{"formula": "monoclinic VNbTa2O10", "sg": "Pm", "case": "-1.6% biaxial strain parallel to (001)", "xc": "r²SCAN", "m_h* (harmonic average over directions) [m0]": 2.551, "E(ε) − E(0) [meV/atom]": 6.446, "average in-plane stress (σ_xx + σ_yy)/2 (tensile > 0) [GPa]": -4.785}